Calculations on a Zn atom (bonded to 4 O; to 3 O without the defect; 3.80 Å from the defect) at an O vacancy holding two H (charge 0; as two H on metals; the missing O was bonded to 1 In, 1 Ga and 1 Zn; nearest metals Ga at 1.7 Å, Zn at 1.8 Å, In at 2.7 Å, Zn at 2.8 Å and In at 3.5 Å) in low-density amorphous InGaZnO₄ (5.24 g/cm³) with r2SCAN meta-GGA (remark: such values missed their lab check; a learned potential made the glass) yield a C_Q(⁶⁷Zn) of 24.3 MHz and a quadrupolar asymmetry parameter ηQ of 0.37.
With HSE06 hybrid DFT, we obtain for Cl_S in 2H-tungsten disulphide [P6₃/mmc, no. 194] (remark: a charge may not be stable; this method missed its lab check) an acceptor level (0/1−) above Ev of 1.57 eV and an acceptor level (0/1−) below Ec of 0.02 eV.
Calculations on wurtzite GaN doped with 25% Sc on the cation sites ((0001) film, equibiaxial strain +1%, one SQS realization, cell contents Ga₃₆Sc₁₂N₄₈) with r²SCAN+rVV10 yield a volume/cation of 24.25 Å3, a lattice parameter ratio c/a of 1.559, a mean dimensionless internal parameter, u of 0.3876 and a (σxx + σyy)/2 with z along the plane normal, tensile positive of 3.2 GPa.
With r2SCAN meta-GGA, we obtain for Ga_Li in ferroelectric LN [R3c, no. 161] a nearest-neighbor Ga-O distance (charge state +2) of 1.94 angstrom and a Ga off-site displacement, q = +2 of 0.07 angstrom.